Calculations on ordered Sr0.5Ba0.5F2 in No. 123 with HSE06@PBE yield a computed band-gap energy of 8.45 eV.
With PBE, we obtain for ordered Zr0.125Ti0.875Si in No. 47 (+2% uniaxial strain along [100]) a computed band-gap energy of 0.00 eV.
With PBE0, we obtain for the hafnium tin oxide HfSn3O8 in No. 6 (-0.8% uniaxial strain along [100]) a computed band-gap energy of 4.49 eV.
With LDA, we obtain for the barium strontium lead oxide BaSrPb2O6 in No. 123 a computed band-gap energy of 0.00 eV.
With optB88-vdW, we obtain for Na3Cl2I in P-6m2 a computed band-gap energy of 2.59 eV.
Calculations on γ-Zn3P2O8 in No. 14 (-1% uniaxial strain along [010]) with HSE06@PBE yield a computed band-gap energy of 5.64 eV.
Calculations on PtNiAl3 intermetallic in No. 156 (+0.8% uniaxial strain along [1-100]) with PBE yield a computed band-gap energy of 0.00 eV.
Calculations on tungsten triselenide (WSe3) in No. 130 (-3% biaxial strain in the (001) plane) with PBEsol yield a computed band-gap energy of 0.21 eV.
With r2SCAN+rVV10, we obtain for In2GaSbAs2 in No. 119 a computed band-gap energy of 0.00 eV.
Calculations on a 2D slab of NbOS with PBE yield a computed band-gap energy of 0.00 eV.
Calculations on ordered Cd0.875Mg0.125Se in No. 156 with LDA yield a computed band-gap energy of 0.50 eV.
With B3LYP, we obtain for anatase titanium(IV) oxide in No. 141 a computed band-gap energy of 3.84 eV. As measured, TiO2 (I41/amd) has a band gap of 3.2 eV (anatase, bulk).